Computed values

Calculations on a short-circuited SrRuO3/PbTiO3/SrRuO3 (001) capacitor with a tetragonal P4mm film and SrO-terminated electrodes (17 cation planes thick, ending in TiO2, cubic perovskite SrRuO3 strained to fit the film, abrupt single-domain model, with Zr in place of all the outermost cations at its top interface, polarized toward the top interface) with r2SCAN+rVV10 (remark: not checked against measurements; sensitive to spin; a band edge is near the Fermi level in r2SCAN+rVV10, so carriers may spill into the film; sensitive to spin in the reference capacitor; carriers spilled into the film in r2SCAN+rVV10, so barriers and fields reflect a pinned band edge, not the interface in the reference capacitor) yield a shift of the top interface's electron barrier from the stoichiometric interface's of 0.27 eV. Calculations on a surface Si atom (bonded to 3 Co and 2 Si, and to O of the adsorbate; level with the adsorbate-free surface's top heavy atom) beside intact adsorbed N2O on bare CoSi2(111) slab whose topmost trilayer is Si–Co–Si (at a coverage of 0.91/nm²) with RPBE ΔSCF on r2SCAN+rVV10 geometries (remark: its lab check passed, but had no case like this; at best metastable, as a reacted form is lower) yield a core-level Si 2p3/2 binding energy (from the Fermi level, calibrated to one measured line) of 99.58 eV and a core-level Si 2p3/2 binding-energy shift (relative to the substrate's own line) of 0.08 eV. Calculations on an O atom (bonded to 4 In; 2.87 Å from the defect) at interstitial H (charge +1; as a hydroxyl; nearest metals In at 2.6 Å, In at 2.6 Å, In at 2.8 Å, In at 2.8 Å and In at 3.5 Å) in am-In2O3 with r2SCAN (remark: such values missed their lab check; a learned potential made the glass) yield a quadrupole coupling C_Q of ¹⁷O of -2.05 MHz and a field-gradient asymmetry η of 0.77. Calculations on an O atom (bonded to 1 In, 1 Ga and 1 Zn; 3.32 Å from the defect) at an O vacancy (charge 0; the missing O was bonded to 3 In and 1 Zn; nearest metals In at 1.5 Å, In at 2.0 Å, Zn at 2.8 Å, In at 2.8 Å and In at 3.3 Å) in underdense amorphous InGaZnO4 of density 5.24 g/cm³ with HSE06 on r2SCAN geometries (remark: such values missed their lab check; a learned potential made the glass) yield a quadrupole coupling C_Q of ¹⁷O of 5.58 MHz. Calculations on monoclinic (P21/c) Hf0.5Zr0.5O2 with Yb on 12.5% of the cation sites and compensating vacancies on 3.12% of the O sites (stress-free, one quasi-random Hf14Zr14Yb4O62 cell) with HSE06 on r2SCAN+rVV10 geometries (remark: not checked against measurements; 4f levels left out) yield a computed band gap (counting any defect levels) of 5.1 eV. With B2GP-PLYP-D3(BJ)//ωB97X-D3(BJ), we obtain for the gas-phase dissociative electron attachment e⁻ + Ru(chd)(CO)2 → Ru(chd)(CO)⁻ + CO (chd: 1,3-cyclohexadiene) (remark: not checked against measurements) a thermochemical threshold energy at 0 K of 1.23 eV. Calculations on (2,4-dimethylpentadienyl)(ethylcyclopentadienyl)ruthenium adsorbed on a full inhibitor layer of bis(dimethylamino)dimethylsilane (bound by SiMe2(NMe2)2 → SiC6H17N2* + ½ H2; 1.9 per nm²) on clean Ru(0001) surface (surface cell area 1.57 nm²) with transition-state theory on r2SCAN+rVV10 (remark: not checked against measurements; with estimated vibrations) yield a Arrhenius activation energy of molecular desorption (250 °C) of 0.71 eV, a log10 of the prefactor of molecular desorption in s⁻¹ (250 °C) of 18.9, a log10 of the rate constant of molecular desorption in s⁻¹ (150 °C) of 10.5 and a log10 of the rate constant of molecular desorption in s⁻¹ (250 °C) of 12.1. With ωB97M-V//r2SCAN+rVV10, we obtain for the reaction H2(g) + Cl* → H* + HCl(g) (exchange with a surface group; the molecule's H atom bonds to the surface group's Cl atom, and the rest of the molecule stays on the surface) at a surface Ga atom on otherwise adsorbate-free GaN(11-20) surface (H on an adjacent N, 1.14 nm² surface cell) (remark: not checked against measurements) an adsorption energy before reaction (negative if bound) of -0.21 eV, a reaction energy (from the separated reactants to the separated products) of 1.16 eV, a reaction energy (from the separated reactants to the adsorbed products, before desorption) of 0.57 eV and a desorption energy of the gaseous product of 0.59 eV. With PBEsol, we obtain for Pt3In7 (Im-3m) (r2SCAN structure) a ballistic conductance per area (across the (001) plane) of 0.385 ×10¹⁵ S/m², a ballistic conductance per area (across the (110) plane) of 0.357 ×10¹⁵ S/m² and a ballistic conductance per area (across the (111) plane) of 0.362 ×10¹⁵ S/m². With LDA on r2SCAN+rVV10 geometries, we obtain for a free-standing (101) film of 5 cation layers cut from non-polar orthorhombic (Pbcn) Hf0.5Zr0.5O2 (indexed on a 4.9 × 5.7 × 5.2 Å cell, Hf and Zr in alternate planes, bare) (remark: not checked against measurements) an energy of the crystal that it was cut from relative to the bulk monoclinic (P21/c) phase of 194.4 meV per cation. With HSE06-D3(BJ)//r2SCAN+rVV10, we obtain for the etch step (*N)3SiF + COF2(g) → (*N)2SiF2 + *N(COF) (COF2 breaking the Si-N back bond) on amorphous Si3N4 with 4.3 F and 4.3 NH per nm² (at the Si that starts bonded to F at 1.58, N at 1.73, N at 1.77 and N at 1.80 Å, whose 1.77 Å bond breaks, 1.16 nm² cell) (remark: r2SCAN+rVV10 missed its lab check on barriers; its edge-sharing tetrahedra may be unusually reactive; one patch of a glass that a learned potential made; one site of one small amorphous model; the surface is metastable, as it has a lower form) an activation barrier (from the adsorbed state) of 1.26 eV, a transition-state energy (relative to the separated reactants) of 0.77 eV, a reverse barrier of 1.97 eV and an overall barrier (largest rise from any state to a later one) of 1.26 eV. Calculations on an interstitial Co atom in GeAsSe (Pnna, no. 52) (Δμ_i = 0 for all elements, relative to the elemental phases) with rev-vdW-DF2 with HSE06 band edges (remark: a lower state may be missing; not checked against measurements) yield a formation energy with Fermi level in mid gap of 1.41 eV and a most stable charge with Fermi level in mid gap of 1 e.